First-principles data

When In19La5Pd2 (#123) is calculated with r2SCAN, the atomic volume is 25.8 Å^3/atom.
We ran r2SCAN on Na2SnSiO4(CO3) (P21/m) and found that its theoretical spin-orbit-corrected direct band-gap energy is 4.05 eV.
We ran r2SCAN on Nb3O24Y11 (#1) and found that its K is 154 GPa.
We ran r2SCAN on In3Ir2Sr3 (#12) and found that its bandwidth of hyperbolic dispersion is 0.00 eV and its avg. Im ε_inter for λ from 800 to 2500 nm is 32.